## ZnSc2S4 in Fd-3m, cubic, electron transport
r2SCAN+SOC results
remark: The undoped crystal's own electrons and holes change the coefficient by 10 μV/K or more up to 10¹⁸ per cm³ at 900 K, and the second set's often at heavier doping and lower temperature too. Those values hang on the gap, and on giving electrons and holes the same relaxation time. r2SCAN usually makes a gap too narrow. HSE06 gives these bands a gap of 1.53 eV
highest power factor normalised by the relaxation time at 300 K: 2.2 ×10¹⁰ W/(m K² s)
highest power factor normalised by the relaxation time at 600 K: 6.0 ×10¹⁰ W/(m K² s)
highest power factor normalised by the relaxation time at 900 K: 11 ×10¹⁰ W/(m K² s)